Computed values

When Co2Pd2Ni3 (Imm2) is calculated with DFT-PBEsol, the near-Fermi-level density of states (DOS, window half-width ≈ 0.2 eV) is 1.104 states/eV per atom, the spin polarisation near the Fermi level is -73.74 %, the arithmetic mean of the Voigt and Reuss shear moduli is 98.25 GPa, the E_Hill is 256.4 GPa, the maximum site-projected spin moment is 1.885 Bohr magnetons and the νH is 0.305.
When a neutral gallium vacancy defect in Hf2GaC (R-3m) (28-atom cell) is calculated with hybrid DFT (HSE06), the near-Fermi-level density of states (DOS, window half-width ≈ 0.4 eV) is 0.285 states/eV per atom.
When the NiCu2Sn4 (010) surface (C2/m) (10.3 Å film) is calculated with hybrid DFT (HSE06), the near-Fermi-level density of states (DOS, window half-width ≈ 0.2 eV) is 0.305 states/eV per atom.
We ran AM05 on Ba3Rh (Cmcm) and found that its near-Fermi-level density of states (DOS, window half-width ≈ 0.2 eV) is 0.806 states/eV per atom.
When a neutral magnesium vacancy defect in KNaMg2Bi2 (P4mm) (24-atom cell) is calculated with MS0 (remark: doubtful), the total spin magnetic moment of the cell is 0.234 Bohr magnetons and the maximum site-projected spin moment is 0.033 Bohr magnetons.
We ran hybrid DFT (HSE06) on a neutral Pt-on-Zr antisite in Zr3Ti2Pt3 (P63/mcm) (32-atom cell) and found that its near-Fermi-level density of states (DOS, window half-width ≈ 0.4 eV) is 0.697 states/eV per atom.
We ran r²SCAN+D3(BJ)-ATM on In substituting for Zr in rock-salt ZrN (Fm-3m) (1 in 16) and found that its near-Fermi-level density of states (DOS, window half-width ≈ 0.4 eV) is 0.293 states/eV per atom.
We ran r²SCAN+rVV10 on substitutional magnesium on the germanium site in GeSb2Te4 (R3m) (14.3% Mg) and found that its theoretical widest DOS gap near the Fermi level EF is 0.297 eV and its theoretical E_gap (HOMO-LUMO) is 0.297 eV.
When a sheet of In4Se3S (P2/m) (2 layers) is calculated with r²SCAN+D3(BJ), the directional harmonic mean hole mass ⟨1/mh*⟩⁻¹ is 4.227 m_0.
When AgNbSe3 (Cmcm) is calculated with PET-OMAD-S (machine-learned potential), the mean atomic volume is 20.5 Å³/atom.
We ran rVV10 on Mo3WTe8 (Pm) and found that its E_form is -0.13 eV/atom.
We ran GAM on substitutional nickel on the gold site (next to 10 Ag and 2 Au) in Au3Ag7 (P-1) (1 in 9) and found that its near-Fermi-level density of states (DOS, window half-width ≈ 0.4 eV) is 0.296 states/eV per atom.
When neutral interstitial oxygen in Pb2Cd2SSe3 (P1) (32-atom cell, from the pure elements) is calculated with mBEEF (remark: doubtful: it includes the strain energy of another functional's geometry), the formation energy E_f is -0.45 eV.
When Ba6TiO8 (Fm-3m) is calculated with DFT-PBEsol (remark: doubtful: two programs disagree under PBEsol), the electron effective mass m* is 0.63 m_0.
When PdAg8 (I4/mmm) is calculated with r²SCAN+SOC, the near-Fermi-level density of states (DOS, window half-width ≈ 0.2 eV) is 0.241 states/eV per atom.
When a sheet of AcFBrI (R3m) (1 layer) is calculated with rVV10 (remark: doubtful), the electron affinity χ is 3.25 eV.
When SrLa3Pd4As4 (C2/m) is calculated with SevenNet-0 (machine-learned potential), the mean atomic volume is 23.0 Å³/atom.
We ran r²SCAN+rVV10 on a neutral palladium vacancy defect (next to 2 Al and 10 Pd) in Pd7Al (Fm-3m) (32-atom cell) and found that its near-Fermi-level density of states (DOS, window half-width ≈ 0.4 eV) is 1.078 states/eV per atom.
In experiments on Fe (δ, Im-3m), the mean surface energy is 2.22 J/m² (high temperature, near melting point). When the A15 Fe (001) surface (5.0 Å film) is calculated with DFT-PBEsol, the surface energy σ is 2.84 J m⁻².
We ran PET-MAD-S 1.6 (machine-learned potential) on a neutral Au vacancy in Ca2Ir3AuGe4 (P-4m2) (40-atom cell, from the pure elements) and found that its formation energy E_f is 0.15 eV.
We ran DFT-PBEsol on the V3Mo (100) surface (Immm) (9.0 Å film) and found that its near-Fermi-level density of states (DOS, window half-width ≈ 0.2 eV) is 1.465 states/eV per atom.
When V3C2 (Cmcm) is calculated with DFT (LDA), the near-Fermi-level density of states (DOS, window half-width ≈ 0.4 eV) is 0.513 states/eV per atom.
We ran DFT (r2SCAN) on MgYSn2 (P4/mmm) and found that its unit-cell edge length a is 4.755 angstrom and its lattice constant c is 4.363 angstrom.
When Mg2Hg2PbGe3As8 (C2) is calculated with DFT (r2SCAN), the mean nearest-neighbour (NN) distance of lead for a coordination number of 4 is 2.688 angstrom and the mean nearest-neighbour (NN) distance of germanium for a coordination number of 4 is 2.456 angstrom.